DFT results

an isolated pair of neutral Sc and Sn atoms, lowest electronic state found, head-on collision, by centre-of-mass energy; scalar-relativistic MP2 (remark: not checked against measurements); distance of closest approach at 1000 eV: 0.605 Å; distance of closest approach at 3000 eV: 0.4156 Å